Computed values

| compound | symmetry | system | method | remark | result |
|---|---|---|---|---|---|
| H₂S oxidative addition at Rh(Me-amd)(CO)₂ forming RhH(Me-amd)(SH)(CO)₂ in the gas phase | - | Me-amd: N,N'-dimethylacetamidinate | transition-state theory with Eckart tunneling on r2SCAN-D4//ωB97X-D3(BJ) | the same calculation in ωB97M-V missed its lab check on rates; may be far slower at low pressure | log₁₀ of the second-order rate constant (cm³ molecule⁻¹ s⁻¹) in the infinite-pressure limit at 100 °C -20.5; log₁₀ of the second-order rate constant (cm³ molecule⁻¹ s⁻¹) in the infinite-pressure limit at 200 °C -19.0; log₁₀ of the second-order rate constant (cm³ molecule⁻¹ s⁻¹) in the infinite-pressure limit at 300 °C -18.0; log₁₀ of the second-order rate constant (cm³ molecule⁻¹ s⁻¹) in the infinite-pressure limit at 400 °C -17.3 |
| an extra La atom in amorphous HfSiO4 | - | charge +3, mean over cells | r²SCAN | a learned potential made the glass | q_Bader(La) at the migration saddle 2.21 e; M_tot at the migration TS 0.0 μB; distance between La and the closest neighboring atom in the activated state of migration 2.27 Å; host strain energy at the saddle point of the hop 4.37 eV |
| α-quartz germanium oxide | P3₁21, trigonal | nearest-neighbor Al_Ge–N_O pair, charge +1, spin 1/2, about C1 symmetry, nucleus: Al with 3 O at 1.68 to 1.89 Å and 1 N at 1.94 Å, part of the defect, 1.94 Å from the atom with the most spin | PBEsol on HSE06 geometries | the isotropic part lacks core polarization | ²⁷Al isotropic hyperfine coupling constant -15.2 MHz; ²⁷Al anisotropic hyperfine constant b (A∥ = a + 2b) 1.72 MHz |
| amorphous In-Ga-Zn-O (In:Ga:Zn = 2:1:3) | - | O atom (bonded to 1 In and 2 Ga; 1.88 Å from the defect) at interstitial H (charge +1; as a hydroxyl; nearest metals Zn at 2.6 Å, Ga at 2.8 Å, In at 2.8 Å, In at 2.8 Å and Ga at 2.9 Å) | r²SCAN | such values missed their lab check; a learned potential made the glass; includes a lasting rearrangement of the glass | nuclear quadrupole coupling constant C_Q of ¹⁷O 4.27 MHz; quadrupolar asymmetry parameter ηQ 0.10 |
| the reactant complex of the gas-phase protolysis NbBr5 + H2O2 → Nb(OOH)Br4 + HBr | - | singlet | ωB97X-D3(BJ) | - | H-Br bond distance (bond that forms during the reaction) 2.40 Å; Mayer bond index of the H-Br bond that the reaction creates 0.07 |
| A-lanthanum(III) oxide | - | N_O, net spin 1 μB at charge +4 and 2 μB at charge +3, in a metastable form at charge +4 | HSE06 | may be a broken-symmetry spin state; one charge is never the lowest (negative U); the host also self-traps holes; such energies were too low in their lab check | vertical optical ionization energy, hole to the valence band, initial charge state +4 1.25 eV |
| bare tetragonal SrTiO3(001), SrO-ended | - | ordered monolayer of the thiol C18H38S (R-SH → RS* + H*, R = octadecyl, H* on a surface anion) | BEEF-vdW on rev-vdW-DF2 geometries | not checked against measurements; a small difference, which magnifies errors; at one density or more, protons moved, so the layer isn't quite the equation's product | energy change per molecule added on taking the packing density from 3.30 to 4.95 per nm² (negative if energy is released) -1.6 eV |
| Si (elemental silicon) | - | nearest-neighbor Se_Si–Sn_Si pair, net spin 0 μB at charge +2 and 1 μB at charge +1 | HISS | such values missed their lab check | spectral width of the emission at T = 0 K (e⁻ capture, initial q = +2) 0.06 eV; free-to-bound emission linewidth at 0 K (hole capture in charge state +1) 0.07 eV |
| amorphous gallium zinc oxide with an atomic Ga:Zn ratio of 5:1 | - | O atom (neighbours Ga at 1.84 Å (which has 4 O), Ga at 1.84 Å (3 O), Zn at 1.89 Å (4 O); 2.61 Å from the defect) at an O vacancy holding one H (charge -1; as H on metal; the missing O was bonded to 3 Ga; nearest metals Ga at 1.8 Å, Ga at 1.8 Å, Ga at 1.9 Å, Zn at 3.6 Å and Ga at 3.6 Å) | LAK ΔSCF on r2SCAN geometries | not checked against measurements; a learned potential made the glass; metals trap two of the electrons; without the cell's charged background, about 0.2 eV higher per unit of positive charge | ΔBE(O 1s) relative to the O mean in the defect-free film -0.32 eV |
| pristine RuO₂(110) | - | ordered monolayer of the phosphonic acid C4H11O3P (R-PO(OH)2 → RPO3H* + H*, R = butyl, H* on a surface anion), 3.4 molecules per nm², 2 per cell | BEEF-vdW on rev-vdW-DF2 geometries | this kind of calculation missed its lab check; r2SCAN+rVV10's magnetism here may be an artefact; such changes were mostly too negative; a proton has passed between the heads, so the equation gives their average form; without spin, though the layer may be magnetic | work function shift relative to the uncoated surface -0.52 eV |
| monoclinic zirconium oxide | - | Sc_Zr, charge +1, spin 1, about C1 symmetry, nucleus: O with 1 Sc at 2.16 Å and 2 Zr at 2.19 to 2.26 Å, with the most spin | r2SCAN on HSE06 geometries | a lower, rearranged state exists; in a test radical the isotropic part was over 25% off the all-electron value | Fermi contact hyperfine coupling a_iso of ¹⁷O -42.9 MHz; axial component of the ¹⁷O hyperfine tensor, (A∥ − A_iso)/2 -55.2 MHz |
| HCOOH* dissociation to COOH* + H* on Cl/Ir(111) with 7.8 Cl atoms/nm² | - | 1.03 nm² cell | rev-vdW-DF2 | the layer rearranges into a higher form than its reference, and a lower one may exist; the search may have missed a lower arrangement of the layer | stretched C-H bond length in the TS geometry (bond breaking) 1.19 Å; ν‡ (magnitude of the imaginary frequency, fixed slab) 114 1/cm; Bader charge on the adsorbate in the transition state (net) 0.01 e; zero-point energy correction to the forward activation energy -0.07 eV |
| initially bare α-quartz SiO2(0001), closed by siloxane bridges, after replacing 0.7 O per nm² by 2 Cl each | - | reaction O(surface) + 2 HCl(g) → 2 Cl(surface) + H2O(g), 1.44 nm² cell | RPBE//r2SCAN+rVV10 | not checked against measurements; a rebuilt layer, which a real surface needn't reach | mean energy of reaction for building up this coverage from zero -0.65 eV |
| Ni₃₆Al₂₄C₄₀ in amorphous form | - | melt-quenched | PBEsol | some light atoms bonded to each other; not fully relaxed; a learned potential made the glass | mass density 5.08 g/cm3 |
| wurtzite ZnO with In on 8.33% of the cation sites and compensating vacancies on 4.17% of the cation sites | - | stress-free, one quasi-random Zn42In4O48 cell | r2SCAN+rVV10 | not checked against measurements | kt^2 17.9 % |
| bare Cu(111) | - | surface Cu atom (bonded to 9 Cu, and to 2 Co of the adsorbate; level with the adsorbate-free surface's top heavy atom) beside the adsorbed product of the step CCTBA → CO* + C11H10Co2O5* (CCTBA dissociates at its Co-C bond), coverage 1.14 per nm² | RPBE ΔSCF on r2SCAN+rVV10 geometries | its lab check passed, but had no case like this; the product may have lower forms | Cu 2p3/2 core-level binding energy (CLBE, Fermi-level reference, aligned to one measured peak) 932.65 eV; ΔEB(Cu 2p3/2) relative to the substrate line -0.16 eV |